Calculations on a surface Hf atom (bonded to 6 O, and to O of the adsorbate; 1.6 Å below the adsorbate-free surface's top heavy atom) beside reacted W(CO)6 (turned into C6H2NO6W (with NH2 from the slab, on Hf)) on HfO2(001) (monoclinic, aminated, 3.8 bridging NH2 + 3.8 bridging OH per nm²) (coverage 0.95 per nm²) with r²SCAN+rVV10 (remark: the surface is metastable, as it has a lower form; other products may be lower) yield a Hf-O bond length (min) of 2.01 Å, a longest Hf-O bond distance of 2.23 Å and a r(Hf_surf–O_ads) of 2.27 Å.